Computed values

PW91 predicts that the (11-20) surface plane of zinc silicon nitride (ZnSiN2) [P3m1, #156] (film 4.6 angstroms in thickness) (remark: doubtful: it includes the strain energy of another functional's geometry) has a surface energy σ of 1.4 J m-2.

rev-vdW-DF2 predicts that the (11-20) surface of PdNiSi4 [R-3m] (7.9 Å film) has a N(E) within ~0.2 eV of EF of 0.278 states/eV per atom.

DFT (PBE) predicts that LiBC5 [Amm2] has a lattice parameter along the a axis of 3.861 Å, a b-axis lattice constant of 7.646 Å, a unit-cell parameter c of 4.429 Å, a crystallographic density Dx of 1.976 g/cm3, a mean nearest-neighbor separation of 1.589 Å and a smallest interatomic separation of 1.443 Å.

PBEsol+D3(BJ) predicts that Mg4Li4As3P [P-43m, #215] (remark: doubtful: it includes the strain energy of another functional's geometry) has a formation energy referenced to the F-43m phases of LiMgP and LiMgAs of 2.299 meV/atom.

HSE06@PBE gives WZrO5 [Cc, #9] a calculated band gap of 3.9 eV.

DFT (PBE) gives a neutral In-site vacancy (VIn) in AlInPAs [P3m1, #156] (36-atom supercell) (remark: doubtful) a net μ_spin per cell of 0.499 Bohr magnetons and a max. atomic spin moment ms of 0.102 Bohr magnetons.

DFT-LDA gives TiSc2SiO7 [Cm, #8] (remark: doubtful) a hole conductivity effective mass (directional harmonic mean) of 4.250 m0.

PW91 gives the (11-20) surface plane of Ge4Si3C [P3m1, #156] (film 5.7 angstroms in thickness) a N(E) within ~0.2 eV of EF of 0.253 states/eV per atom.

HSE06@PBE gives the (11-20) surface plane of Sr2KAsI2 [P-6m2, #187] (film 9.0 angstroms in thickness) a calculated band gap of 1.4 eV.

DFT (PBE) gives SiGeO4 [Cmmm, #65] a calculated band gap of 2.6 eV.

PET-OMat-S (machine-learned potential) gives the (11-20) surface of BeSnAs2 [R3m] (3.9 Å film) a surface energy σ of 0.5 J m-2.

DFT (PBEsol) gives the (110) surface of TaTiC2 [P4/mmm] (6.6 Å film) a workfunction of 3.7 eV.